Compound & Symmetry & Method & Remark & Alloy formation enthalpy from the I$\bar{4}$ parent compounds AgCuIn$_2$Se$_4$ and AgCuIn$_2$S$_4$ [meV atom⁻¹] \\
\hline
AgCuIn2Se2S2 & P1 & rev-vdW-DF2 & doubtful: it includes the strain energy of another functional's geometry & 1.448 \\